Calculated properties

r2SCAN meta-GGA gives the (001) surface of LaCoO3 (Pnma) (8.1 Å film) a workfunction of 5.1 eV.
optB86b-vdW predicts that the (110) facet of WFe₂Al (#123) (d_slab = 4.0 Å) (remark: doubtful) has a workfunction of 4.8 eV.
HSE06 hybrid DFT gives the (010) surface of NiAgIn2 (Imm2) (4.3 Å film) (remark: doubtful: the cells may differ in a second way, such as a distortion that only some of them made, so their differences needn't come from the stated change) a workfunction of 4.0 eV.
HSE06 hybrid DFT gives the (10-10) surface of Hf3Zr3GaSb2 (P-62m) (13.0 Å film) a workfunction of 3.6 eV.
HSE06 hybrid DFT predicts that the (100) surface of LaPt2Ge (Pnma) (3.8 Å film) has a workfunction of 3.6 eV.
GGA-PBEsol predicts that a (110) film of YScAgCu (about 10 Å thick, with La for the outermost Y) has a workfunction of 3.0 eV.
GGA-PBEsol gives the (100) facet of Cu₃Al₅ (#12) (d_slab = 9.2 Å) a workfunction of 4.4 eV.
GGA-PBEsol predicts that the (010) facet of Sr₄Ca₃Zn₂ (#12) (d_slab = 6.3 Å) has a workfunction of 2.8 eV.
HSE06 hybrid DFT gives the (100) surface of NbGeAs (P4/nmm) (8.9 Å film) a workfunction of 4.6 eV.
vdW-DF predicts that the (001) facet of Mg₄YPt₂ (#136) (d_slab = 6.7 Å) has a workfunction of 3.2 eV.
HISS predicts that the (001) facet of ZrCo₄Ge₆ (#121) (d_slab = 12.8 Å) has a workfunction of 5.3 eV.
r2SCAN+SOC gives the (11-20) facet of Sc₂AuGa₃ (#156) (d_slab = 6.5 Å) a workfunction of 4.3 eV.
GGA-PBEsol gives the (11-20) facet of Pt₃Cu (#166) (d_slab = 6.8 Å) a workfunction of 5.0 eV.
r2SCAN+SOC predicts that the (110) facet of RhInBi (#216) (d_slab = 16.0 Å) has a workfunction of 4.4 eV.
r2SCAN meta-GGA predicts that a (110) film of MnCoPtGa (thickness of about 8 Å, with substitution of the outermost Co by Fe) has a workfunction of 4.6 eV.
r2SCAN meta-GGA predicts that the (110) facet of MgCu₂In (#225) (d_slab = 4.4 Å) (remark: doubtful) has a workfunction of 4.0 eV.